First-principles data

| crystal | case | functional | remark | result |
|---|---|---|---|---|
| indium at the Σ7 (111) twist boundary in face-centered cubic copper | one solute atom per 1.16 nm² | DFT-r2SCAN | not checked against measurements | E_seg^FS (substitutional site in bulk Cu → most stable site on either fracture surface, negative = bound) -1.25 eV |
| Ru at the Cu(111)/Ta-terminated rock-salt TaN(111) coincidence interface | one solute atom per 0.72 nm², matched at 13:9 surface cells, rotated by 13.9°, TaN strained by -2.3% and -2.3% | DFT-r2SCAN | not checked against measurements; an idealized interface, with no sites tried inside the TaN; the partner has distorted; the conductor would break within itself first | E_seg^FS, solute from a bulk substitutional site in Cu to the Cu fracture surface (negative = binding) 0.11 eV |